2H-aluminum nitride, Os atom occupying an Al lattice site, charge 0, spin 1/2, about Cs symmetry, nucleus: Os with 4 N at 2.00 to 2.14 Å, part of the defect and with the most spin / DD-PBE0 on HSE06 geometries (remark: transition-metal guests' couplings missed their lab check; the orbital term is left out, and may be large; the isotropic part lacks core polarization) / ¹⁸⁹Os anisotropic hyperfine parameter b (A_∥ = a + 2b) 82.5 MHz
cubic diamond (carbon), Os substitutional, charge +1, spin 1/2, about D2d symmetry, nucleus: Os with 12 C at 1.83 to 2.59 Å, part of the defect and with the most spin / r2SCAN on HSE06 geometries (remark: transition-metal guests' couplings missed their lab check; another electronic state than HSE06's; the orbital term is left out, and may be large; the isotropic part lacks core polarization; in a test radical the isotropic part was over 25% off the all-electron value) / ¹⁸⁹Os anisotropic hyperfine parameter b (A_∥ = a + 2b) -64.4 MHz
antiferrodistortive strontium titanate, Os atom occupying a Ti lattice site, charge +2, spin 1, about C1 symmetry, nucleus: Os with 6 O at 1.87 to 1.96 Å, part of the defect and with the most spin / hybrid DFT (HSE06) (remark: transition-metal guests' couplings missed their lab check; some of the distortion may be the host's own; the orbital term is left out, and may be large; the isotropic part lacks core polarization; in a test radical the isotropic part was over 25% off the all-electron value) / ¹⁸⁹Os anisotropic hyperfine parameter b (A_∥ = a + 2b) 38.0 MHz
monoclinic zirconia (P21/c), Os atom occupying a Zr lattice site, charge 0, spin 1, about C1 symmetry, nucleus: Os with 6 O at 1.92 to 2.15 Å, part of the defect and with the most spin / r2SCAN on HSE06 geometries (remark: transition-metal guests' couplings missed their lab check; the orbital term is left out, and may be large; the isotropic part lacks core polarization; in a test radical the isotropic part was over 25% off the all-electron value) / ¹⁸⁹Os anisotropic hyperfine parameter b (A_∥ = a + 2b) 41.1 MHz